DFT results

With LDA, we obtain for Zr<sub>5</sub>Al<sub>3</sub>N (P6<sub>3</sub>/mcm, #193) a DOS near E<sub>F</sub> (about ±0.4 eV) of 0.729 states/eV per atom.
Calculations on Ca substituting for Yb in YbCr<sub>2</sub>Si<sub>2</sub> (I4/mmm, #139) (1 in 5) with r2SCAN (remark: doubtful: it relaxed to a cell whose proportions differ from the given one's by over 8%; 4f moments left out) yield a DOS near E<sub>F</sub> (about ±0.4 eV) of 0.439 states/eV per atom, a spin polarisation in the vicinity of the Fermi level of -3.30 %, a cell spin magnetic moment of 30.7 μB and a largest local magnetic moment (spin contribution) of 3.204 μB.
With BLYP, we obtain for a (001)-oriented RhCo surface (I4<sub>1</sub>/amd, #141) (12.9 Å film) a DOS near E<sub>F</sub> (about ±0.2 eV) of 1.725 states/eV per atom, a spin polarisation in the vicinity of the Fermi level of -17.34 % and a largest local magnetic moment (spin contribution) of 1.742 μB.
With r2SCAN+SOC, we obtain for a neutral missing Sb atom in In<sub>3</sub>SbSe<sub>2</sub> (I4/mmm, #139) (30-atom cell, from the pure elements) an E<sub>form</sub> of 1.04 eV.
Calculations on Cl substituting for I in AuI (Fddd) (1 in 16) with MS0 (remark: doubtful: it includes the strain energy of another functional's geometry) yield a ΔE<sub>sub</sub> of -0.05 eV.
With MGGAC, we obtain for a (010)-oriented AuAsTe<sub>4</sub> surface (C2/m, #12) (8.4 Å film) a work function of 4.58 eV.
Calculations on a (0001) film of hafnium disilicide (about 11 Å thick, with Nb for the outermost Hf) with r2SCAN yield a work function of 3.96 eV.
Calculations on Bi<sub>4</sub>TeS<sub>5</sub> (Pmn2<sub>1</sub>, #31) with MACE-MPA-0 (machine-learned potential) (remark: doubtful: it includes the strain energy of another functional's geometry) yield a ΔE<sub>f</sub> of -0.30 eV per atom.
Calculations on tetragonal Ru<sub>2</sub>Ge<sub>3</sub> with mBEEF yield a calculated widest gap in the density of states around E<sub>F</sub> of 0.417 eV and a calculated gap between the highest occupied and lowest unoccupied levels of 0.417 eV. In experiments on Ru2Ge3 (P-4c2), the band gap is 0.34 eV (tetragonal (high-temperature), high-temperature phase, from resistivity, resistivity vs temperature).
With MS-PBEl, we obtain for the (101) surface of HfZr2Ga2 (P4/mbm) (11.5 Å film) (remark: doubtful: it includes the strain energy of another functional's geometry) a surface formation energy of 1.99 J/m2.
Calculations on the (311) surface of Fe3Ge (Pm-3m) (6.5 Å film) with HSE06 yield a total magnetic moment per atom of 2.09 μB/atom.
With PBEsol, we obtain for a neutral missing Pd atom (next to 10 Pd and 2 Zn) in Pd<sub>5</sub>Zn (P-62m, #189) (36-atom cell, Pd-rich) an E<sub>form</sub> of 1.49 eV.